HSE06 hybrid DFT predicts that orthorhombic Na₂PdSe₂ (Immm) has a calculated minimum direct energy gap of 1.84 eV and a calculated Eg (with SOC) of 1.06 eV.
HSE06 hybrid DFT gives tetragonal Li₂SmGdF₈ (I-4) (remark: 4f levels left out) a calculated minimum direct energy gap of 10.03 eV.
HSE06 hybrid DFT gives cubic Cs₂AgCmBr₆ (Fm-3m) a calculated minimum direct energy gap of 4.70 eV and a calculated Eg (with SOC) of 3.92 eV.
r2SCAN+U predicts that monoclinic Fe₂(OH)₃Cl (C2/m) has a calculated minimum direct energy gap of 2.67 eV.
HSE06 hybrid DFT predicts that monoclinic Sr₃In₂As₄ (C2/m) has a calculated minimum direct energy gap of 0.97 eV and a calculated Eg (with SOC) of 0.69 eV.
HSE06 hybrid DFT predicts that orthorhombic La₄N₂Se₃ (Pnma) has a calculated minimum direct energy gap of 2.44 eV and a calculated Eg (with SOC) of 2.32 eV.
r2SCAN meta-GGA gives Dy4B4O11F2 (C2/c) (remark: 4f levels left out) a calculated minimum direct energy gap of 6.29 eV.
HSE06 hybrid DFT gives Na4(BrO3)(ClO3)3 (R3) a calculated minimum direct energy gap of 6.80 eV and a calculated Eg (with SOC) of 6.71 eV.
HSE06 hybrid DFT gives rhombohedral CsNaTlSb (R3m) a calculated minimum direct energy gap of 1.37 eV, a calculated Eg (with SOC) of 0.75 eV and a calculated lowest direct bandgap including spin-orbit interaction of 0.95 eV.
r2SCAN+rVV10 predicts that monoclinic C₁₃H₁₀N₂O (P2₁) has a calculated minimum direct energy gap of 3.03 eV.
HSE06 hybrid DFT gives TaOBr2 (C2/m) a calculated minimum direct energy gap of 1.99 eV, a calculated Eg (with SOC) of 1.76 eV and a calculated lowest direct bandgap including spin-orbit interaction of 1.97 eV.
HSE06 hybrid DFT gives triclinic KFe₂VCl₈ (P-1) a calculated minimum direct energy gap of 1.92 eV.
HSE06 hybrid DFT gives monoclinic YBS₃ (P2₁/c) a calculated minimum direct energy gap of 2.99 eV and a calculated Eg (with SOC) of 2.86 eV.
HSE06 hybrid DFT predicts that orthorhombic BaPdSe₂ (Cmcm) has a calculated minimum direct energy gap of 1.04 eV, a calculated Eg (with SOC) of 0.99 eV and a calculated lowest direct bandgap including spin-orbit interaction of 1.00 eV.
HSE06 hybrid DFT predicts that KAsP2O8 (P-3) has a calculated minimum direct energy gap of 5.65 eV and a calculated Eg (with SOC) of 5.48 eV.
HSE06 hybrid DFT gives trigonal TlCaScBr₆ (P-31c) a calculated minimum direct energy gap of 3.88 eV, a calculated Eg (with SOC) of 3.67 eV and a calculated lowest direct bandgap including spin-orbit interaction of 3.75 eV.
r2SCAN+rVV10 predicts that monoclinic C₄H₆Cl₄N₂Zr (P2₁/c) has a calculated minimum direct energy gap of 4.01 eV.
HSE06 hybrid DFT predicts that NiRe2O8 (C2/m) has a calculated minimum direct energy gap of 4.84 eV and a calculated Eg (with SOC) of 4.66 eV.
r2SCAN+rVV10 predicts that Na3Sr2EuBiSb2 (Amm2) has a calculated minimum direct energy gap of 0.28 eV and a calculated Eg (with SOC) of 0.05 eV.
HSE06 hybrid DFT predicts that rhombohedral C₂₄H₃₁BN₉Tl (R3m) has a calculated minimum direct energy gap of 5.30 eV, a calculated Eg (with SOC) of 5.29 eV and a calculated lowest direct bandgap including spin-orbit interaction of 5.29 eV.
r2SCAN+rVV10 predicts that LiBiMgBr6 (P-31c) has a calculated minimum direct energy gap of 3.78 eV and a calculated Eg (with SOC) of 2.70 eV.
HSE06 hybrid DFT predicts that Ca(AsF6)2 (I-42d) has a calculated minimum direct energy gap of 8.23 eV and a calculated Eg (with SOC) of 8.23 eV.
r2SCAN meta-GGA predicts that triclinic ordered K₀.₅Na₀.₅B₆H₆ (P1) has a calculated minimum direct energy gap of 5.83 eV.
HSE06 hybrid DFT gives monoclinic TbErAc₂O₆ (P2₁/c) (remark: 4f levels left out) a calculated minimum direct energy gap of 5.88 eV, a calculated Eg (with SOC) of 5.73 eV and a calculated lowest direct bandgap including spin-orbit interaction of 5.82 eV.
HSE06 hybrid DFT gives monoclinic SrBiBS₄ (P2₁/m) a calculated minimum direct energy gap of 2.58 eV, a calculated Eg (with SOC) of 2.02 eV and a calculated lowest direct bandgap including spin-orbit interaction of 2.15 eV.
HSE06 hybrid DFT predicts that orthorhombic Li₂CuSiS₄ (Pmn2₁) has a calculated minimum direct energy gap of 1.27 eV.
HSE06 hybrid DFT gives monoclinic C₁₀H₁₄N₂O₈P₂Zn₂ (P2₁/c) a calculated minimum direct energy gap of 4.21 eV and a calculated Eg (with SOC) of 4.21 eV.
GW (G0W0 from r2SCAN) predicts that hexagonal NaSrAs (P-62m) has a calculated minimum direct energy gap of 2.00 eV, a spectral weight of the quasiparticle peak at the VBM of 0.76, a spectral weight of the quasiparticle peak at the CBM of 0.78, a calculated Eg (with SOC) of 1.97 eV and a calculated lowest direct bandgap including spin-orbit interaction of 1.97 eV.
HSE06 hybrid DFT predicts that orthorhombic LiCoPdO₄ (Imma) has a calculated minimum direct energy gap of 2.79 eV and a calculated Eg (with SOC) of 2.80 eV.
HSE06 hybrid DFT predicts that FrSbTeO6 (Imma) has a calculated minimum direct energy gap of 2.87 eV, a calculated Eg (with SOC) of 2.48 eV and a calculated lowest direct bandgap including spin-orbit interaction of 2.87 eV.
r2SCAN+U gives orthorhombic Mn₂InO₅ (Pbam) a calculated minimum direct energy gap of 1.44 eV.
HSE06 hybrid DFT gives triclinic VS₂Br₂ (P-1) a calculated minimum direct energy gap of 2.58 eV.